Relaxed structures from a DFT study of Ni on Si's site at the C core of the Lomer edge dislocation in SiC (F-43m)

They can include metastable forms and reference structures, such as a clean host or a free molecule. Learned potentials proposed many of the starting structures, and made any amorphous part.

The defect in the dipole's cell (C280NiSi279, charge +1, net moment 1 μB), relaxed in r2SCAN:
560
Lattice="15.3561 -15.482 -1.5404 15.3562 15.482 1.5401 0 0 12.3218" pbc="T T T"
Si 15.287 -13.82 0
C 16.947 -12.726 0
C 13.881 -12.644 0
Si 15.745 -9.395 0
Si 18.824 -9.445 0
Si 12.742 -9.305 0
Si 9.734 -9.188 0
C 20.429 -8.358 0
C 14.279 -8.257 0
C 17.311 -8.305 0
C 8.191 -8.186 0
C 11.275 -8.196 0
Si 6.649 -5.155 0
Si 9.726 -5.154 0
Si 12.735 -5.065 0
Si 15.731 -4.986 0
Si 18.816 -4.954 -0.001
Si 21.962 -4.891 -0.001
Si 25.12 -4.891 -0.001
C 8.187 -4.172 0
C 5.176 -4.055 0
C 11.197 -4.053 0
C 14.165 -3.902 0
C 17.215 -3.86 0
C 20.336 -3.798 -0.001
C 26.747 -3.799 -0.001
C 23.54 -3.702 -0.001
Si 7.035 -1.035 0
Si 9.336 -1.034 0
Si 4.17 -0.675 0
Si 12.2 -0.674 0
Si 1.114 -0.582 0.001
Si 15.252 -0.582 0
Si 18.353 -0.519 0
Si 28.718 -0.516 0.003
Si 21.522 -0.392 -0.002
Si 25.534 -0.392 0.012
C 15.047 -14.906 1.539
Si 14.066 -11.557 1.544
Si 17.115 -11.633 1.54
C 18.753 -10.563 1.54
C 15.658 -10.488 1.54
C 12.685 -10.353 1.548
Si 8.189 -7.173 1.541
Si 11.275 -7.175 1.542
Si 14.288 -7.189 1.541
Si 17.323 -7.194 1.54
Si 20.432 -7.21 1.54
Si 23.542 -7.216 1.54
C 6.641 -6.171 1.54
C 9.735 -6.169 1.541
C 12.78 -6.111 1.541
C 15.788 -6.079 1.541
C 18.865 -6.078 1.54
C 21.986 -6.042 1.54
Si 8.186 -3.169 1.54
Si 5.248 -3.012 1.54
Si 11.124 -3.01 1.54
Si 14.041 -2.818 1.54
Si 17.094 -2.76 1.54
Si 20.246 -2.68 1.54
Si 26.834 -2.685 1.54
Si 23.535 -2.558 1.54
C 6.769 -2.044 1.54
C 9.602 -2.044 1.54
C 3.924 -1.756 1.54
C 12.446 -1.755 1.54
C 15.466 -1.668 1.54
C 18.559 -1.614 1.54
C 28.518 -1.614 1.54
C 21.765 -1.492 1.54
C 25.31 -1.504 1.54
Si 6.225 1.435 1.54
Si 10.145 1.436 1.54
Si 3.033 1.597 1.54
Si 13.337 1.598 1.54
Si 16.436 1.66 1.54
Si 19.474 1.749 1.54
Si 27.592 1.764 1.54
Ni 24.945 1.942 1.54
Si 22.342 2.059 1.54
C 8.186 2.408 1.54
C 4.768 2.654 1.54
C 11.603 2.654 1.54
C 14.778 2.755 1.54
C 17.848 2.823 1.54
C 20.772 3.027 1.54
C 26.39 3.145 1.541
C 23.646 3.302 1.54
Si 6.62 5.94 1.54
Si 9.754 5.94 1.54
Si 12.909 6.035 1.54
Si 15.992 6.081 1.54
Si 19.004 6.16 1.54
Si 22.016 6.277 1.54
C 8.187 7.105 1.54
C 11.302 7.124 1.54
C 14.424 7.173 1.54
C 17.463 7.213 1.54
C 20.471 7.271 1.54
Si 18.997 10.412 1.54
Si 12.913 10.525 1.54
Si 16 10.491 1.54
C 14.514 11.62 1.54
C 17.565 11.576 1.54
Si 15.306 -13.82 3.081
C 13.906 -12.653 3.079
C 16.959 -12.726 3.08
Si 15.745 -9.394 3.081
Si 18.824 -9.445 3.08
Si 12.741 -9.303 3.088
Si 9.732 -9.184 3.091
C 20.429 -8.358 3.08
C 14.279 -8.256 3.084
C 17.311 -8.305 3.081
C 8.188 -8.185 3.083
C 11.274 -8.194 3.086
Si 6.648 -5.155 3.081
Si 9.726 -5.153 3.081
Si 12.735 -5.064 3.081
Si 15.731 -4.986 3.081
Si 18.816 -4.954 3.081
Si 21.961 -4.891 3.081
Si 25.12 -4.891 3.081
C 8.186 -4.172 3.081
C 5.176 -4.055 3.08
C 11.197 -4.053 3.081
C 14.165 -3.902 3.081
C 17.215 -3.86 3.081
C 20.336 -3.798 3.081
C 26.747 -3.799 3.081
C 23.54 -3.702 3.081
Si 7.034 -1.035 3.08
Si 9.336 -1.034 3.08
Si 4.17 -0.675 3.08
Si 12.2 -0.674 3.08
Si 1.114 -0.582 3.08
Si 15.252 -0.581 3.08
Si 18.353 -0.519 3.08
Si 28.718 -0.516 3.077
Si 21.523 -0.392 3.082
Si 25.534 -0.392 3.069
C 5.889 0.378 3.08
C 10.48 0.379 3.08
C 2.786 0.515 3.08
C 13.582 0.516 3.08
C 16.672 0.575 3.081
C 19.771 0.663 3.082
C 27.291 0.671 3.079
C 22.741 1.019 3.101
C 24.262 0.984 3.125
Si 8.187 3.574 3.08
Si 4.901 3.759 3.08
Si 11.472 3.759 3.08
Si 14.617 3.847 3.08
Si 17.671 3.913 3.08
Si 20.63 4.093 3.076
Si 26.481 4.139 3.093
Si 23.588 4.29 3.086
C 6.593 4.779 3.08
C 9.781 4.779 3.08
C 12.978 4.918 3.08
C 16.08 4.987 3.08
C 19.073 5.099 3.077
C 22.039 5.255 3.07
C 25.084 5.3 3.092
Si 11.298 8.271 3.08
Si 14.41 8.284 3.08
Si 17.448 8.284 3.08
Si 20.463 8.297 3.079
C 9.743 9.44 3.08
C 12.866 9.401 3.08
C 15.946 9.397 3.08
C 18.957 9.363 3.08
Si 14.632 12.721 3.08
Si 17.687 12.662 3.08
C 16.259 13.812 3.08
C 15.06 -14.907 4.62
Si 14.071 -11.562 4.621
Si 17.118 -11.633 4.621
C 18.755 -10.563 4.62
C 15.659 -10.49 4.62
C 12.676 -10.37 4.621
Si 8.186 -7.172 4.623
Si 11.274 -7.173 4.624
Si 14.288 -7.188 4.623
Si 17.322 -7.194 4.621
Si 20.432 -7.21 4.621
Si 23.542 -7.216 4.621
C 6.639 -6.171 4.621
C 9.734 -6.169 4.622
C 12.779 -6.11 4.622
C 15.788 -6.078 4.622
C 18.865 -6.078 4.621
C 21.986 -6.042 4.621
Si 8.185 -3.168 4.621
Si 5.248 -3.012 4.62
Si 11.124 -3.01 4.62
Si 14.041 -2.817 4.62
Si 17.094 -2.759 4.621
Si 20.248 -2.677 4.623
Si 26.835 -2.677 4.62
Si 23.536 -2.551 4.622
C 6.769 -2.044 4.62
C 9.602 -2.044 4.62
C 3.924 -1.756 4.62
C 12.446 -1.754 4.62
C 15.467 -1.668 4.62
C 18.56 -1.613 4.621
C 28.52 -1.611 4.618
C 21.766 -1.49 4.623
C 25.311 -1.489 4.624
Si 6.229 1.435 4.621
Si 10.143 1.436 4.621
Si 3.041 1.597 4.621
Si 13.331 1.598 4.621
Si 16.421 1.661 4.621
Si 19.44 1.753 4.622
Si 27.643 1.759 4.621
Si 22.251 2.096 4.628
Si 24.836 2.101 4.613
C 8.186 2.408 4.62
C 4.772 2.654 4.621
C 11.599 2.655 4.621
C 14.769 2.755 4.621
C 17.823 2.826 4.621
C 20.703 3.046 4.62
C 26.385 3.055 4.615
C 23.546 3.322 4.62
Si 6.62 5.94 4.621
Si 9.754 5.94 4.621
Si 12.908 6.035 4.621
Si 15.99 6.081 4.62
Si 19.001 6.159 4.618
Si 22.014 6.274 4.618
C 8.187 7.105 4.621
C 11.301 7.124 4.621
C 14.423 7.173 4.62
C 17.462 7.213 4.619
C 20.47 7.269 4.616
Si 18.997 10.412 4.62
Si 12.913 10.525 4.621
Si 16 10.491 4.62
C 14.514 11.62 4.62
C 17.565 11.576 4.62
Si 15.311 -13.82 6.161
C 13.911 -12.653 6.161
C 16.962 -12.726 6.161
Si 15.744 -9.396 6.161
Si 18.824 -9.445 6.161
Si 12.737 -9.312 6.161
Si 9.73 -9.198 6.161
C 20.429 -8.357 6.161
C 14.275 -8.261 6.161
C 17.31 -8.306 6.161
C 8.187 -8.19 6.161
C 11.27 -8.201 6.161
Si 6.647 -5.154 6.161
Si 9.725 -5.152 6.161
Si 12.736 -5.062 6.161
Si 15.731 -4.985 6.161
Si 18.817 -4.953 6.162
Si 21.963 -4.889 6.162
Si 25.12 -4.888 6.161
C 8.185 -4.171 6.161
C 5.175 -4.055 6.161
C 11.197 -4.052 6.161
C 14.166 -3.9 6.161
C 17.216 -3.859 6.161
C 20.338 -3.796 6.162
C 26.746 -3.795 6.161
C 23.542 -3.699 6.162
Si 7.035 -1.035 6.161
Si 9.336 -1.035 6.161
Si 4.173 -0.675 6.161
Si 12.198 -0.674 6.161
Si 1.121 -0.583 6.161
Si 15.251 -0.582 6.161
Si 18.354 -0.518 6.161
Si 28.73 -0.517 6.16
Si 21.544 -0.373 6.16
Si 25.54 -0.373 6.16
C 5.891 0.378 6.161
C 10.48 0.379 6.161
C 2.792 0.515 6.161
C 13.58 0.516 6.161
C 16.669 0.575 6.161
C 19.766 0.67 6.161
C 27.318 0.672 6.159
C 22.736 1.057 6.16
C 24.346 1.054 6.156
Si 8.186 3.574 6.161
Si 4.903 3.759 6.161
Si 11.47 3.759 6.161
Si 14.611 3.848 6.161
Si 17.66 3.916 6.161
Si 20.61 4.102 6.162
Si 26.479 4.108 6.162
Si 23.548 4.293 6.163
C 6.593 4.779 6.161
C 9.779 4.779 6.161
C 12.975 4.918 6.161
C 16.072 4.99 6.161
C 19.058 5.106 6.16
C 22.017 5.268 6.16
C 25.074 5.275 6.161
Si 11.298 8.271 6.161
Si 14.409 8.284 6.161
Si 17.447 8.284 6.16
Si 20.462 8.295 6.159
C 9.742 9.44 6.162
C 12.866 9.402 6.161
C 15.945 9.397 6.16
C 18.956 9.362 6.159
Si 14.633 12.722 6.16
Si 17.688 12.661 6.16
C 16.261 13.812 6.16
C 15.06 -14.907 7.701
Si 14.071 -11.562 7.701
Si 17.118 -11.633 7.701
C 18.755 -10.563 7.701
C 15.659 -10.49 7.701
C 12.676 -10.37 7.701
Si 8.186 -7.172 7.699
Si 11.274 -7.173 7.698
Si 14.288 -7.188 7.699
Si 17.322 -7.194 7.701
Si 20.432 -7.21 7.701
Si 23.543 -7.215 7.701
C 6.639 -6.171 7.701
C 9.734 -6.169 7.7
C 12.779 -6.11 7.699
C 15.789 -6.078 7.7
C 18.865 -6.078 7.701
C 21.987 -6.042 7.701
Si 8.186 -3.168 7.701
Si 5.248 -3.012 7.701
Si 11.124 -3.01 7.701
Si 14.041 -2.817 7.701
Si 17.095 -2.759 7.701
Si 20.252 -2.672 7.701
Si 26.833 -2.672 7.701
Si 23.54 -2.546 7.701
C 6.769 -2.044 7.701
C 9.602 -2.044 7.701
C 3.926 -1.757 7.701
C 12.446 -1.754 7.701
C 15.467 -1.668 7.701
C 18.561 -1.612 7.701
C 28.524 -1.612 7.701
C 21.771 -1.483 7.701
C 25.314 -1.483 7.701
Si 6.23 1.435 7.701
Si 10.142 1.436 7.701
Si 3.043 1.597 7.701
Si 13.33 1.598 7.701
Si 16.419 1.661 7.701
Si 19.438 1.756 7.701
Si 27.649 1.758 7.701
Si 22.255 2.09 7.701
Si 24.836 2.094 7.701
C 8.186 2.408 7.701
C 4.774 2.654 7.701
C 11.598 2.655 7.701
C 14.767 2.756 7.701
C 17.82 2.827 7.701
C 20.704 3.046 7.701
C 26.386 3.05 7.701
C 23.545 3.322 7.701
Si 6.62 5.94 7.701
Si 9.753 5.94 7.701
Si 12.906 6.036 7.701
Si 15.987 6.083 7.701
Si 18.995 6.163 7.701
Si 22.005 6.278 7.701
C 8.187 7.105 7.701
C 11.3 7.124 7.701
C 14.421 7.174 7.701
C 17.457 7.216 7.701
C 20.464 7.274 7.701
Si 18.997 10.41 7.701
Si 12.912 10.528 7.701
Si 16 10.491 7.701
C 14.514 11.621 7.701
C 17.566 11.575 7.701
Si 15.307 -13.82 9.241
C 13.906 -12.653 9.243
C 16.959 -12.726 9.242
Si 15.745 -9.395 9.241
Si 18.824 -9.445 9.241
Si 12.741 -9.303 9.234
Si 9.732 -9.184 9.231
C 20.429 -8.358 9.241
C 14.279 -8.256 9.238
C 17.311 -8.305 9.241
C 8.188 -8.185 9.239
C 11.274 -8.194 9.236
Si 6.648 -5.155 9.241
Si 9.726 -5.153 9.241
Si 12.735 -5.064 9.241
Si 15.731 -4.986 9.241
Si 18.817 -4.953 9.241
Si 21.963 -4.888 9.241
Si 25.121 -4.888 9.241
C 8.186 -4.172 9.241
C 5.176 -4.055 9.242
C 11.197 -4.053 9.241
C 14.166 -3.902 9.241
C 17.216 -3.86 9.241
C 20.338 -3.796 9.24
C 26.746 -3.795 9.241
C 23.542 -3.699 9.24
Si 7.035 -1.035 9.242
Si 9.336 -1.035 9.242
Si 4.173 -0.676 9.241
Si 12.199 -0.674 9.241
Si 1.122 -0.583 9.241
Si 15.251 -0.582 9.241
Si 18.354 -0.518 9.241
Si 28.73 -0.516 9.241
Si 21.544 -0.373 9.242
Si 25.54 -0.373 9.242
C 5.892 0.378 9.241
C 10.48 0.379 9.242
C 2.792 0.515 9.242
C 13.58 0.516 9.241
C 16.669 0.575 9.241
C 19.766 0.67 9.241
C 27.318 0.672 9.242
C 22.736 1.057 9.242
C 24.346 1.054 9.245
Si 8.186 3.574 9.241
Si 4.903 3.759 9.242
Si 11.47 3.759 9.242
Si 14.611 3.848 9.241
Si 17.66 3.916 9.241
Si 20.61 4.102 9.241
Si 26.479 4.108 9.24
Si 23.548 4.293 9.239
C 6.593 4.779 9.242
C 9.779 4.779 9.242
C 12.975 4.918 9.242
C 16.072 4.99 9.242
C 19.058 5.106 9.242
C 22.017 5.268 9.243
C 25.074 5.274 9.241
Si 11.298 8.272 9.242
Si 14.409 8.285 9.242
Si 17.447 8.284 9.242
Si 20.462 8.295 9.243
C 9.743 9.441 9.241
C 12.865 9.403 9.242
C 15.945 9.398 9.242
C 18.956 9.362 9.243
Si 14.634 12.722 9.241
Si 17.689 12.661 9.241
C 16.263 13.811 9.241
C 15.047 -14.906 10.782
Si 14.066 -11.557 10.778
Si 17.115 -11.633 10.781
C 18.753 -10.563 10.782
C 15.658 -10.489 10.782
C 12.685 -10.353 10.774
Si 8.189 -7.173 10.781
Si 11.275 -7.175 10.78
Si 14.288 -7.189 10.78
Si 17.323 -7.194 10.781
Si 20.432 -7.21 10.781
Si 23.543 -7.216 10.781
C 6.641 -6.171 10.782
C 9.735 -6.169 10.781
C 12.78 -6.111 10.781
C 15.789 -6.079 10.781
C 18.865 -6.078 10.781
C 21.987 -6.042 10.781
Si 8.186 -3.169 10.782
Si 5.248 -3.012 10.782
Si 11.124 -3.011 10.782
Si 14.041 -2.818 10.782
Si 17.094 -2.759 10.781
Si 20.248 -2.677 10.779
Si 26.835 -2.677 10.782
Si 23.536 -2.551 10.78
C 6.769 -2.044 10.782
C 9.602 -2.044 10.782
C 3.925 -1.756 10.782
C 12.446 -1.755 10.782
C 15.466 -1.668 10.782
C 18.56 -1.613 10.781
C 28.521 -1.611 10.783
C 21.766 -1.49 10.779
C 25.311 -1.489 10.779
Si 6.229 1.435 10.782
Si 10.143 1.436 10.782
Si 3.041 1.597 10.782
Si 13.331 1.598 10.782
Si 16.421 1.66 10.781
Si 19.44 1.753 10.781
Si 27.642 1.759 10.781
Si 22.251 2.096 10.775
Si 24.836 2.101 10.79
C 8.186 2.408 10.782
C 4.772 2.654 10.782
C 11.599 2.654 10.782
C 14.769 2.755 10.782
C 17.823 2.826 10.782
C 20.703 3.046 10.783
C 26.385 3.055 10.787
C 23.546 3.322 10.783
Si 6.62 5.94 10.782
Si 9.754 5.94 10.782
Si 12.908 6.035 10.782
Si 15.99 6.081 10.782
Si 19.001 6.159 10.784
Si 22.014 6.274 10.784
C 8.187 7.105 10.782
C 11.302 7.124 10.782
C 14.423 7.173 10.782
C 17.462 7.213 10.783
C 20.47 7.269 10.786
Si 18.997 10.412 10.782
Si 12.912 10.528 10.782
Si 16 10.492 10.782
C 14.514 11.621 10.782
C 17.565 11.576 10.782
C 5.889 0.378 12.322
C 10.481 0.378 12.322
C 2.786 0.515 12.322
C 13.582 0.516 12.322
C 16.672 0.575 12.322
C 19.771 0.663 12.321
C 27.291 0.671 12.323
C 22.741 1.019 12.302
C 24.262 0.983 12.278
Si 8.187 3.574 12.322
Si 4.901 3.759 12.322
Si 11.472 3.759 12.322
Si 14.617 3.847 12.322
Si 17.671 3.913 12.323
Si 20.63 4.093 12.326
Si 26.481 4.138 12.309
Si 23.587 4.29 12.316
C 6.593 4.779 12.322
C 9.781 4.779 12.322
C 12.978 4.918 12.322
C 16.08 4.987 12.323
C 19.073 5.099 12.326
C 22.039 5.255 12.332
C 25.084 5.3 12.31
Si 11.298 8.271 12.322
Si 14.41 8.284 12.322
Si 17.448 8.285 12.323
Si 20.463 8.297 12.323
C 9.743 9.44 12.321
C 12.866 9.402 12.321
C 15.946 9.397 12.322
C 18.957 9.363 12.322
Si 14.633 12.723 12.323
Si 17.688 12.662 12.322
C 16.261 13.813 12.323
